formula  symmetry  system  theory  remark  result
monoclinic Al3 As3 B1 N1  Cm  -  PET-MAD-S 1.6 (machine-learned potential)  -  Voigt–Reuss–Hill shear modulus 54.21 GPa; aggregate Young's modulus Y (VRH) 135.3 GPa; Poisson's ratio from the Hill-averaged bulk and shear moduli 0.248; longitudinal wave speed cL in a polycrystal 6.376 km s⁻¹; isotropic aggregate VS 3.690 km s⁻¹; Debye temperature derived from elastic moduli 472.1 K
Ag2PdAu9  C2/m  -  EAM (force field)  -  Voigt–Reuss–Hill shear modulus 32.20 GPa; aggregate Young's modulus Y (VRH) 90.56 GPa; Poisson's ratio from the Hill-averaged bulk and shear moduli 0.406; longitudinal wave speed cL in a polycrystal 3.422 km s⁻¹; isotropic aggregate VS 1.361 km s⁻¹; Debye temperature derived from elastic moduli 179.7 K
V2Rh2In  I4/mmm  -  MACE-MPA-0 (machine-learned potential)  -  Voigt–Reuss–Hill shear modulus 53.42 GPa; aggregate Young's modulus Y (VRH) 143.5 GPa; elastic modulus C11 189.5 GPa; elastic modulus C12 128.8 GPa; elastic modulus C13 128.8 GPa; elastic modulus C33 227.9 GPa
orthorhombic ordered Cd0.8Mg0.2S0.8Te0.2  Imm2  -  PBEsol  -  Voigt–Reuss–Hill shear modulus 16.20 GPa; aggregate Young's modulus Y (VRH) 44.31 GPa; Poisson's ratio from the Hill-averaged bulk and shear moduli 0.367; longitudinal wave speed cL in a polycrystal 4.072 km s⁻¹; isotropic aggregate VS 1.864 km s⁻¹
rhombohedral Hf2 Rh1 V3  R-3m  -  PET-OMAD-S (machine-learned potential)  -  Voigt–Reuss–Hill shear modulus 43.42 GPa; aggregate Young's modulus Y (VRH) 119.4 GPa; elastic modulus C11 200.6 GPa; elastic modulus C12 141.1 GPa; elastic modulus C13 125.9 GPa; elastic modulus C33 247.0 GPa
hexagonal Ce1 Ni1 Si1  P63/mmc  -  SevenNet-0 (machine-learned potential)  -  Voigt–Reuss–Hill shear modulus 14.87 GPa; aggregate Young's modulus Y (VRH) 42.59 GPa; elastic modulus C11 135.8 GPa; elastic modulus C12 123.2 GPa; elastic modulus C13 82.56 GPa; elastic modulus C33 113.8 GPa
Ga10N8AsP  C222  -  PET-MAD-S 1.6 (machine-learned potential)  -  Voigt–Reuss–Hill shear modulus 75.28 GPa; aggregate Young's modulus Y (VRH) 193.9 GPa; Poisson's ratio from the Hill-averaged bulk and shear moduli 0.288; Vickers hardness predicted by an empirical model 11.37 GPa; longitudinal wave speed cL in a polycrystal 6.575 km s⁻¹; isotropic aggregate VS 3.589 km s⁻¹
orthorhombic As1 Rb2 Tl1  Amm2  at the lattice parameters of Cs2TlAs  PBEsol  -  Voigt–Reuss–Hill shear modulus 5.80 GPa; aggregate Young's modulus Y (VRH) 14.36 GPa; Poisson's ratio from the Hill-averaged bulk and shear moduli 0.239; longitudinal wave speed cL in a polycrystal 1.961 km s⁻¹; isotropic aggregate VS 1.148 km s⁻¹
rhombohedral Sr4 Te3  R-3m  -  PBEsol  -  Voigt–Reuss–Hill shear modulus 14.46 GPa; aggregate Young's modulus Y (VRH) 36.87 GPa; elastic modulus C11 45.49 GPa; elastic modulus C12 17.83 GPa; elastic modulus C13 17.70 GPa; elastic modulus C33 48.50 GPa
tetragonal Sb1 Sc1 Te1  P4/nmm  -  r2SCAN  -  Voigt–Reuss–Hill shear modulus 31.86 GPa; aggregate Young's modulus Y (VRH) 82.75 GPa; elastic modulus C11 120.2 GPa; elastic modulus C12 68.09 GPa; elastic modulus C13 30.51 GPa; elastic modulus C33 121.9 GPa
orthorhombic Li3 Np1 O4  Fmmm  -  SevenNet-l3i5 (machine-learned potential)  -  Voigt–Reuss–Hill shear modulus 46.78 GPa; aggregate Young's modulus Y (VRH) 119.1 GPa; Poisson's ratio from the Hill-averaged bulk and shear moduli 0.273; longitudinal wave speed cL in a polycrystal 4.880 km s⁻¹; isotropic aggregate VS 2.728 km s⁻¹; Debye temperature derived from elastic moduli 411.2 K
monoclinic C6 N4  P21/c  -  PET-OMat-S+D3(BJ) (machine-learned potential)  -  Voigt–Reuss–Hill shear modulus 7.36 GPa; aggregate Young's modulus Y (VRH) 16.47 GPa; Poisson's ratio from the Hill-averaged bulk and shear moduli 0.120
BaGe2Te3  P-3m1  -  PET-MAD-S 1.6 (machine-learned potential)  -  Voigt–Reuss–Hill shear modulus 25.46 GPa; aggregate Young's modulus Y (VRH) 63.34 GPa; elastic modulus C11 70.79 GPa; elastic modulus C12 16.04 GPa; elastic modulus C13 32.69 GPa; elastic modulus C33 69.53 GPa
tetragonal Nb1 P1 Se1  P4/nmm  -  PET-OMat-S (machine-learned potential)  -  Voigt–Reuss–Hill shear modulus 35.18 GPa; aggregate Young's modulus Y (VRH) 87.29 GPa; elastic modulus C11 155.2 GPa; elastic modulus C12 55.70 GPa; elastic modulus C13 22.61 GPa; elastic modulus C33 60.37 GPa
rhombohedral Al1 O6 Sc1 Y2  R-3  -  SevenNet-l3i5 (machine-learned potential)  -  Voigt–Reuss–Hill shear modulus 68.33 GPa; aggregate Young's modulus Y (VRH) 176.4 GPa; elastic modulus C11 301.9 GPa; elastic modulus C12 131.4 GPa; elastic modulus C13 52.74 GPa; elastic modulus C33 224.9 GPa
orthorhombic ordered CdSe0.25S0.25Te0.5  Aem2  -  PBEsol  -  Voigt–Reuss–Hill shear modulus 15.15 GPa; aggregate Young's modulus Y (VRH) 41.15 GPa; Poisson's ratio from the Hill-averaged bulk and shear moduli 0.358; longitudinal wave speed cL in a polycrystal 3.490 km s⁻¹; isotropic aggregate VS 1.641 km s⁻¹
trigonal Co1 Cu1 Ir1 Rh1  P3m1  -  SevenNet-l3i5 (machine-learned potential)  -  Voigt–Reuss–Hill shear modulus 55.04 GPa; aggregate Young's modulus Y (VRH) 151.1 GPa; elastic modulus C11 331.7 GPa; elastic modulus C12 192.2 GPa; elastic modulus C13 126.8 GPa; elastic modulus C33 256.2 GPa
tetragonal Cu1 Ni6 W1  P4/mmm  -  PET-OMat-S (machine-learned potential)  -  Voigt–Reuss–Hill shear modulus 89.58 GPa; aggregate Young's modulus Y (VRH) 235.1 GPa; elastic modulus C11 291.2 GPa; elastic modulus C12 167.2 GPa; elastic modulus C13 172.3 GPa; elastic modulus C33 271.8 GPa
monoclinic Co2 Ni3 Pd3  Pm  -  EAM (force field)  -  Voigt–Reuss–Hill shear modulus 51.86 GPa; aggregate Young's modulus Y (VRH) 140.5 GPa; Poisson's ratio from the Hill-averaged bulk and shear moduli 0.355; longitudinal wave speed cL in a polycrystal 4.786 km s⁻¹; isotropic aggregate VS 2.270 km s⁻¹; Debye temperature derived from elastic moduli 326.4 K
trigonal F6 Na2 Re1  P-3m1  -  SevenNet-0+D3(BJ) (machine-learned potential)  doubtful: the cell is unstable against strain in DFT  Voigt–Reuss–Hill shear modulus 6.60 GPa; aggregate Young's modulus Y (VRH) 18.93 GPa; elastic modulus C11 81.68 GPa; elastic modulus C12 40.43 GPa; elastic modulus C13 39.09 GPa; elastic modulus C33 47.38 GPa
monoclinic ordered Cd0.2Mg0.8Se0.6Te0.4  Cm  -  PBEsol  -  Voigt–Reuss–Hill shear modulus 13.70 GPa; aggregate Young's modulus Y (VRH) 37.17 GPa; Poisson's ratio from the Hill-averaged bulk and shear moduli 0.356; longitudinal wave speed cL in a polycrystal 3.912 km s⁻¹; isotropic aggregate VS 1.848 km s⁻¹
orthorhombic Ca1 Cu1 O2  Cmmm  -  SevenNet-l3i5 (machine-learned potential)  -  Voigt–Reuss–Hill shear modulus 36.37 GPa; aggregate Young's modulus Y (VRH) 98.16 GPa; Poisson's ratio from the Hill-averaged bulk and shear moduli 0.349; longitudinal wave speed cL in a polycrystal 5.808 km s⁻¹; isotropic aggregate VS 2.794 km s⁻¹; Debye temperature derived from elastic moduli 407.5 K
monoclinic I2 Mg1 O2 Sr2  C2/m  -  r2SCAN  -  Voigt–Reuss–Hill shear modulus 16.02 GPa; aggregate Young's modulus Y (VRH) 41.38 GPa; Poisson's ratio from the Hill-averaged bulk and shear moduli 0.292; longitudinal wave speed cL in a polycrystal 3.444 km s⁻¹; isotropic aggregate VS 1.867 km s⁻¹
Hg3PI3  Pm  -  PET-OMAD-S (machine-learned potential)  -  Voigt–Reuss–Hill shear modulus 5.71 GPa; aggregate Young's modulus Y (VRH) 15.37 GPa; Poisson's ratio from the Hill-averaged bulk and shear moduli 0.347; longitudinal wave speed cL in a polycrystal 1.892 km s⁻¹; isotropic aggregate VS 0.915 km s⁻¹; Debye temperature derived from elastic moduli 93.37 K
BaAsP2  P-1  -  r2SCAN  -  Voigt–Reuss–Hill shear modulus 24.29 GPa; aggregate Young's modulus Y (VRH) 61.25 GPa; Poisson's ratio from the Hill-averaged bulk and shear moduli 0.261; longitudinal wave speed cL in a polycrystal 4.144 km s⁻¹; isotropic aggregate VS 2.357 km s⁻¹
tetragonal Ga2 In4 La1 Pd1  P4/mmm  -  SevenNet-0 (machine-learned potential)  -  Voigt–Reuss–Hill shear modulus 10.30 GPa; aggregate Young's modulus Y (VRH) 29.27 GPa; elastic modulus C11 75.74 GPa; elastic modulus C12 51.61 GPa; elastic modulus C13 55.84 GPa; elastic modulus C33 76.44 GPa
orthorhombic O4 W1 Y1  Cmmm  -  MACE-MPA-0 (machine-learned potential)  -  Voigt–Reuss–Hill shear modulus 68.89 GPa; aggregate Young's modulus Y (VRH) 181.9 GPa; Poisson's ratio from the Hill-averaged bulk and shear moduli 0.321; longitudinal wave speed cL in a polycrystal 6.179 km s⁻¹; isotropic aggregate VS 3.175 km s⁻¹; Debye temperature derived from elastic moduli 443.1 K
trigonal O6 Sn1 Sr1 Te1  P312  -  MACE-MPA-0 (machine-learned potential)  -  Voigt–Reuss–Hill shear modulus 42.30 GPa; aggregate Young's modulus Y (VRH) 108.8 GPa; elastic modulus C11 197.2 GPa; elastic modulus C12 89.57 GPa; elastic modulus C13 39.33 GPa; elastic modulus C33 99.36 GPa
CdHg3ZnSe5  Imm2  -  PET-MAD-S 1.6 (machine-learned potential)  -  Voigt–Reuss–Hill shear modulus 16.37 GPa; aggregate Young's modulus Y (VRH) 44.21 GPa; Poisson's ratio from the Hill-averaged bulk and shear moduli 0.351; longitudinal wave speed cL in a polycrystal 3.199 km s⁻¹; isotropic aggregate VS 1.534 km s⁻¹; Debye temperature derived from elastic moduli 169.0 K
monoclinic C4 Ta1 Ti1 W2  C2/m  -  MACE-MPA-0 (machine-learned potential)  -  Voigt–Reuss–Hill shear modulus 153.9 GPa; aggregate Young's modulus Y (VRH) 394.7 GPa; Poisson's ratio from the Hill-averaged bulk and shear moduli 0.283; longitudinal wave speed cL in a polycrystal 6.324 km s⁻¹; isotropic aggregate VS 3.481 km s⁻¹; Debye temperature derived from elastic moduli 526.9 K
tetragonal Ge1 Mg1 Te2  P4/mmm  -  PBEsol  -  Voigt–Reuss–Hill shear modulus 36.16 GPa; aggregate Young's modulus Y (VRH) 88.71 GPa; elastic modulus C11 101.2 GPa; elastic modulus C12 46.16 GPa; elastic modulus C13 12.88 GPa; elastic modulus C33 140.4 GPa
rhombohedral Fe1 Ir1 Mo1 Sn1  R3m  -  PET-OMat-S (machine-learned potential)  -  Voigt–Reuss–Hill shear modulus 70.10 GPa; aggregate Young's modulus Y (VRH) 187.2 GPa; elastic modulus C11 302.5 GPa; elastic modulus C12 141.5 GPa; elastic modulus C13 121.8 GPa; elastic modulus C33 324.3 GPa